inverse Heusler Fe2CoSi (F-43m, no. 216) by DFT (r2SCAN) → bulk elastic modulus 218 GPa
Zr2AsTe (P63/mmc, no. 194) by phonons alone in r2SCAN, at 300 K → electron λ_mfp (300 K, r2SCAN) 4.9 nm
spinel Lu2MgSe4 by r2SCAN+rVV10 → V/N 26.5 Å3/atom
Ga3Si2P3 (R3m) by DFT (r2SCAN) → magnetization M 0.00 μ_B/atom